a single Rh adatom at a B step (with a triangular microfacet), with Ag in every second site of its edge, of Rh(111) / transition-state theory on RPBE with PBEsol's prefactor (remark: the same calculation in r2SCAN+rVV10 missed its lab check on barriers; the adatom is metastable, as it's lower once it enters or rearranges the surface; the added element's arrangement is assumed) / hopping rate per path along the step edge, at its foot, at 25 °C: 4000 s⁻¹ / hopping rate per path along the step edge, at its foot, at 100 °C: 230000 s⁻¹ / hopping rate per path along the step edge, at its foot, at 250 °C: 2.3e+07 s⁻¹ / hopping rate per path along the step edge, at its foot, at 400 °C: 2.9e+08 s⁻¹
single Cu adatom at a B-type step on Cu(111) with Ag in every other edge site / transition-state theory on r2SCAN+rVV10 (remark: this method missed its lab check on barriers; the adatom is metastable, as it's lower once it enters or rearranges the surface; the added element's arrangement is assumed) / hopping rate per path along the step edge, at its foot, at 25 °C: 890 s⁻¹ / hopping rate per path along the step edge, at its foot, at 100 °C: 71000 s⁻¹ / hopping rate per path along the step edge, at its foot, at 250 °C: 1e+07 s⁻¹ / hopping rate per path along the step edge, at its foot, at 400 °C: 1.6e+08 s⁻¹